At the r2SCAN level, In7Sb2 (P-31m, trigonal) shows an average volume per atom of 26.9 Å³/atom.